barium strontium iridium oxide BaSr₂IrO₆ in No. 14 by r2SCAN -> nearest-neighbour Ir–O distance 1.93 Å, nearest-neighbour Sr–O distance 2.48 Å, nearest-neighbour Ba–O distance 2.52 Å